r2SCAN predicts that B_i migration in dititanium nitride (P42/mnm) (rate-limiting saddle for three-dimensional diffusion, B bonded to 6 Ti, with host N atoms pushed off their ideal sites) (remark: rough, from a coarse k-mesh) has a relaxation volume of 11.2 Å^3. DD-r²SCAN gives C on O's site next to C on Si's site in α-quartz SiO2 (P3221) (in its lowest form at each charge) (remark: not checked against measurements) a V_rel (q = +2, EF = VBM) of -29.8 Å^3, a relaxation volume for q = +2, EF at the CBM of 11.5 Å^3, a ∂E^f/∂ε_biax, (001) plane, tensile ε > 0, q = +2, EF = VBM of 221 meV/%, a strain derivative of the defect formation energy for uniaxial stress along [100] (tensile strain positive), charge state +2, EF at the VBM, minimum over defect orientations of 41 meV/% and a maximum strain derivative of the defect formation energy over orientations, uniaxial tension along [100], charge state +2, Fermi level at the VBM of 168 meV/%. r2SCAN predicts that Zr-site Pd in rock-salt zirconium mononitride (remark: not checked against measurements) has a relaxation volume of 2.6 Å^3, a min. slope of formation energy vs. (001) in-plane biaxial tensile strain across orientational variants of the defect of -89 meV/%, a maximum dE_f/dε over defect orientations for biaxial tensile strain in the (001) plane of -56 meV/%, a dE_f/dε for uniaxial stress ∥ [100] (ε > 0 in tension, min. over orientations) of -37 meV/% and a rate of change of the formation energy with uniaxial-stress tensile strain along [100], highest value over orientations of -9 meV/%. HSE06 predicts that W on Si's site in zinc-blende SiGe (F-43m) (an ordered alloy, in its lowest form at each charge) (remark: the same atoms are lower as another defect; the spin is unsure; not checked against measurements) has a V_rel (q = -1, EF = VBM) of 6.7 Å^3, a relaxation volume for q = -1, EF at the CBM of 9.5 Å^3, a (dE_f/dε_∥)_min over orientations, (001) biaxial strain, tension positive, q = -1, EF = E_VBM of -57 meV/%, a biaxial strain coefficient of the defect formation energy ((001) plane, tensile positive), highest value over all orientations, charge state -1, Fermi energy at the valence-band edge of -23 meV/%, a strain derivative of the defect formation energy for uniaxial stress along [110] (tensile strain positive), charge state -1, EF at the VBM, minimum over defect orientations of -27 meV/% and a maximum strain derivative of the defect formation energy over orientations, uniaxial tension along [110], charge state -1, Fermi level at the VBM of -11 meV/%. DD-r²SCAN gives Be on Ge's site in diamond-cubic Ge (Fd-3m) (in its lowest form at each charge) a V_rel (q = -2, EF = VBM) of -9.7 Å^3, a relaxation volume for q = -2, EF at the CBM of -25.2 Å^3, a ∂E^f/∂ε_biax, (001) plane, tensile ε > 0, q = -2, EF = VBM of 58 meV/% and a slope of defect formation energy vs. tensile strain, uniaxial stress along [110], charge -2, Fermi level at the valence band edge of 29 meV/%. HSE06 gives the Y-vacancy pair (Y_Hf–V_O) in o-hafnia (Pca21) (global-minimum configuration found for each charge state) (remark: not checked against measurements) a V_rel (q = +1, EF = VBM) of 5.3 Å^3, a relaxation volume for q = +1, EF at the CBM of 6.7 Å^3, a ∂E^f/∂ε_biax, (001) plane, tensile ε > 0, q = +1, EF = VBM of -54 meV/% and a slope of defect formation energy vs. tensile strain, uniaxial stress along [100], charge +1, Fermi level at the valence band edge of -34 meV/%. HSE06 predicts that the Si-vacancy pair (Si_Hf–V_O) in zircon-type hafnium orthosilicate (global-minimum configuration found for each charge state) (remark: not checked against measurements) has a V_rel (q = +2, EF = VBM) of -10.1 Å^3, a relaxation volume for q = +2, EF at the CBM of -2.3 Å^3, a ∂E^f/∂ε_biax, (001) plane, tensile ε > 0, q = +2, EF = VBM of 375 meV/%, a strain derivative of the defect formation energy for uniaxial stress along [100] (tensile strain positive), charge state +2, EF at the VBM, minimum over defect orientations of 63 meV/% and a maximum strain derivative of the defect formation energy over orientations, uniaxial tension along [100], charge state +2, Fermi level at the VBM of 294 meV/%. r2SCAN gives the complex formed by Si-site Mg and Si-site vanadium in 4H-silicon carbide (P63mc) (global-minimum configuration found for each charge state) (remark: not checked against measurements) a relaxation volume in charge state 0 of 9.5 Å^3, a slope of the defect formation energy versus biaxial strain in the (001) plane (tensile positive) for charge state 0 of -254 meV/%, a minimum ∂E_form/∂ε over orientations, uniaxial tension along [100] with lateral relaxation, charge state 0 of -156 meV/% and a strain sensitivity of the defect formation energy under [100] uniaxial tensile stress, signed maximum over orientations (q = 0) of -74 meV/%. HSE06 gives Y on Al's site next to Zr on Al's site in α-Al2O3 (R-3c) (in its lowest form at each charge) (remark: not checked against measurements) a V_rel (q = +1, EF = VBM) of 23.4 Å^3, a relaxation volume for q = +1, EF at the CBM of 31.6 Å^3, a ∂E^f/∂ε_biax, (001) plane, tensile ε > 0, q = +1, EF = VBM of -653 meV/% and a slope of defect formation energy vs. tensile strain, uniaxial stress along [100], charge +1, Fermi level at the valence band edge of -229 meV/%. HSE06 predicts that the C-Si pair (C_O–Si_Zr) in monoclinic zirconium dioxide (global-minimum configuration found for each charge state) (remark: not checked against measurements) has a V_rel (q = +3, EF = VBM) of 1.3 Å^3 and a relaxation volume for q = +3, EF at the CBM of -0.5 Å^3. DD-r²SCAN gives Y on Zr's site next to Y on Zr's site in ZrSiO4 (I41/amd) (in its lowest form at each charge) (remark: not checked against measurements) a V_rel (q = -1, EF = VBM) of 17.4 Å^3 and a relaxation volume for q = -1, EF at the CBM of 13.1 Å^3. DD-r²SCAN predicts that the Ag-H pair (Ag_Zn–H_i) in zinc(II) oxide (global-minimum configuration found for each charge state) (remark: not checked against measurements) has a relaxation volume in charge state 0 of 12.4 Å^3, a slope of the defect formation energy versus biaxial strain in the (001) plane (tensile positive) for charge state 0 of -117 meV/%, a minimum ∂E_form/∂ε over orientations, uniaxial tension along [100] with lateral relaxation, charge state 0 of -32 meV/% and a strain sensitivity of the defect formation energy under [100] uniaxial tensile stress, signed maximum over orientations (q = 0) of -32 meV/%.